rev-vdW-DF2 run on CH3OH(ads) → CH3(ads) + OH(ads) on F-covered Mo(110), initial F coverage 10.7 atoms nm⁻², 1.12 nm² surface supercell (remark: this method missed its lab check on clean surfaces' barriers; the layer has a lower arrangement that the search missed; counts from the reactant's rearranged layer; the top may be too high, as its layer is in a higher form than the reactant's; any barrier to entering the layer is left out) finished: energy of the transition state relative to the gas-phase reactant = 0.22 eV
optB88-vdW//rev-vdW-DF2 run on the reaction Ru(PhEt)(chd)* → Ru(cyclo[C(CHCH3)CHCHCHCHCH])(chd)* + H* on Ru(0001) precovered with 7.5 NH per nm², 1.59 nm² cell, PhEt: ethylbenzene, chd: 1,3-cyclohexadiene (remark: the same calculation in rev-vdW-DF2 missed its lab check on clean surfaces' barriers; any barrier to entering the layer is left out) finished: energy of the transition state relative to the gas-phase reactant = -0.29 eV